First-principles data

Q: What does DFT-r2SCAN give for the chromium titanium sulfide Cr2TiS4 (C2/m, #12)?
A: The volumetric mass density is 3.79 g/cc, the energy above the lowest-energy combination of other phases is 10 meV/atom, the cohesive energy of the solid is 4.58 eV/atom and the DOS(EF) is 0.17 per eV per atom.

Q: What does DFT-r2SCAN give for Sc6As5Te (P63/mmc, #194)?
A: The volumetric mass density is 5.02 g/cc, the energy above the lowest-energy combination of other phases is 4 meV/atom, the cohesive energy of the solid is 4.98 eV/atom and the DOS(EF) is 0.25 per eV per atom.

Q: What does DFT-r2SCAN give for Zr2Pd2In (P4/mbm)?
A: The volumetric mass density is 8.77 g/cc, the energy above the lowest-energy combination of other phases is 9 meV/atom, the cohesive energy of the solid is 5.11 eV/atom and the DOS(EF) is 0.54 per eV per atom.

Task: estimate the r2SCAN+rVV10 result for ThOTe (P4/nmm).
Answer: volumetric mass density 9.58 g/cc, energy above the lowest-energy combination of other phases -97 meV/atom and cohesive energy of the solid 6.84 eV/atom
As measured, it has a density of 9.72 g/cm³ (PbFCl type, X-ray density, X-ray diffraction).

Q: What does r2SCAN+rVV10 give for ordered Hg0.25Cd0.75Te (I-42m, #121)?
A: The volumetric mass density is 6.28 g/cc, the energy above the lowest-energy combination of other phases is 3 meV/atom and the cohesive energy of the solid is 2.27 eV/atom.

Task: estimate the DFT-r2SCAN result for intermetallic HgBi2 (P-3m1, #164).
Answer: volumetric mass density 10.07 g/cc, energy above the lowest-energy combination of other phases 54 meV/atom, cohesive energy of the solid 1.61 eV/atom and DOS(EF) 0.24 per eV per atom

Q: What does revTPSS give for the cobalt gallium boride Co21Ga2B6 (Fm-3m, #225)?
A: The volumetric mass density is 8.73 g/cc and the DOS(EF) is 1.06 per eV per atom.

Task: estimate the r2SCAN+rVV10 result for the vanadium nickel arsenide VNiAs (Pnma, #62).
Answer: volumetric mass density 7.81 g/cc, energy above the lowest-energy combination of other phases -29 meV/atom, cohesive energy of the solid 4.82 eV/atom and DOS(EF) 0.42 per eV per atom

Q: What does r2SCAN+U give for γ-Cu2V2O7?
A: The volumetric mass density is 4.22 g/cc and the energy above the lowest-energy combination of other phases is 6 meV/atom.
Experiment gives Cu2V2O7 (β (ziesite), C2/c) a density of 3.869 g/cm³ (calculated from X-ray cell).

Task: estimate the DFT-r2SCAN result for the lithium palladium germanide Li2Pd2Ge (R-3m, #166).
Answer: volumetric mass density 7.19 g/cc and energy above the lowest-energy combination of other phases 21 meV/atom

Task: estimate the DFT-HSE06 result for Ho2C2Te (C2/m).
Answer: volumetric mass density 8.27 g/cc and energy above the lowest-energy combination of other phases -7 meV/atom

Q: What does DFT-r2SCAN give for Ti2MoIr (Fm-3m)?
A: The volumetric mass density is 10.59 g/cc, the energy above the lowest-energy combination of other phases is -30 meV/atom, the cohesive energy of the solid is 6.19 eV/atom and the DOS(EF) is 0.94 per eV per atom.

Task: estimate the DFT-r2SCAN result for intermetallic Re7Ni9 (I4/mmm, #139).
Answer: volumetric mass density 15.43 g/cc, energy above the lowest-energy combination of other phases 167 meV/atom, cohesive energy of the solid 5.82 eV/atom and DOS(EF) 0.96 per eV per atom

Q: What does DFT-r2SCAN give for AlCr4Se8 (F-43m)?
A: The volumetric mass density is 5.10 g/cc, the energy above the lowest-energy combination of other phases is 11 meV/atom, the cohesive energy of the solid is 3.74 eV/atom and the DOS(EF) is 0.68 per eV per atom.

Q: What does rev-vdW-DF2 give for Ag2HgSI2 (Cmc21, #36)?
A: The volumetric mass density is 6.23 g/cc and the energy above the lowest-energy combination of other phases is 0 meV/atom.
Experimentally, Ag2HgSI2 (orthorhombic) has a density of 6.35 g/cm³ (X-ray density).

Q: What does r2SCAN+rVV10 give for Bi2AsSe (R-3m)?
A: The volumetric mass density is 8.75 g/cc, the energy above the lowest-energy combination of other phases is 97 meV/atom, the cohesive energy of the solid is 2.82 eV/atom and the DOS(EF) is 0.48 per eV per atom.

Q: What does r2SCAN+rVV10 give for the lanthanum mercury telluride LaHg2Te (Cmcm, #63)?
A: The volumetric mass density is 9.74 g/cc, the energy above the lowest-energy combination of other phases is -14 meV/atom, the cohesive energy of the solid is 3.05 eV/atom and the DOS(EF) is 0.52 per eV per atom.

Task: estimate the optB86b-vdW result for the lanthanum iridium selenide La4Ir2Se (R-3m, #166).
Answer: volumetric mass density 8.16 g/cc, energy above the lowest-energy combination of other phases 39 meV/atom and DOS(EF) 0.28 per eV per atom

Q: What does vdW-DF3-opt2 give for the hafnium telluride HfTe2 (P-3m1, #164)?
A: The volumetric mass density is 8.12 g/cc, the energy above the lowest-energy combination of other phases is -88 meV/atom and the DOS(EF) is 0.29 per eV per atom.

Q: What does r2SCAN+U give for Sr2ZnTeO6 (R-3, #148)?
A: The volumetric mass density is 6.13 g/cc.

Q: What does DFT-r2SCAN give for intermetallic Ag6Au3In (P21/m, #11)?
A: The volumetric mass density is 12.61 g/cc, the energy above the lowest-energy combination of other phases is 43 meV/atom, the cohesive energy of the solid is 3.05 eV/atom and the DOS(EF) is 0.26 per eV per atom.

Task: estimate the DFT-r2SCAN result for Ca2PF (Pmmn).
Answer: volumetric mass density 2.55 g/cc, energy above the lowest-energy combination of other phases 23 meV/atom and cohesive energy of the solid 4.52 eV/atom

Q: What does DFT-r2SCAN give for Sr2AlGe3 (Pnma)?
A: The volumetric mass density is 4.53 g/cc, the energy above the lowest-energy combination of other phases is 6 meV/atom, the cohesive energy of the solid is 3.72 eV/atom and the DOS(EF) is 0.21 per eV per atom.

Q: What does optB86b-vdW give for intermetallic Ca2Cu (Pnma, #62)?
A: The volumetric mass density is 2.71 g/cc, the energy above the lowest-energy combination of other phases is -4 meV/atom and the DOS(EF) is 0.74 per eV per atom.